Computed values

| Formula | Symmetry | System | Theory | Remark | RPBE-calculated nitrogen adsorption energy ΔE_N* [eV] |
|---|---|---|---|---|---|
| La3Pt2Cu | Pnma | (101) surface | RPBE | - | -1.87 |
| hexagonal InAuO2 (0001) surface | P63/mmc, hexagonal | - | RPBE | - | 2.14 |
| ScCoSn | Pnma | (101) surface | RPBE | - | -0.80 |
| orthorhombic In4NiSr (112) surface | Cmcm, orthorhombic | - | RPBE | - | 0.56 |
| orthorhombic Ni3Dy4Ge (001) surface | Pmm2, orthorhombic | - | RPBE | - | -0.96 |
| tetragonal Ga4RhSrGe2 | P4/mmm, tetragonal | - | RPBE | +0.66 eV on another face | 0.96 |
| hexagonal K3Bi | P63/mmc | (10-10) surface | RPBE | relaxed again to a volume 14% larger than its try's | 2.66 |
| monoclinic Zn2Ca6O (10-4) surface | P21/c, monoclinic | - | RPBE | - | -1.31 |
| NbMo5 | Cmmm | - | RPBE | −1.51 eV and −1.61 eV on other faces | -1.72 |
| Pr3Cu4Sn4 | Immm | (011) surface | RPBE | - | 0.37 |
| trigonal Sc3SiTe2 (01-12) surface | P-3m1, trigonal | - | RPBE | - | -0.72 |
| Ba2CuZn | P63/mmc | (0001) surface | RPBE | - | -0.30 |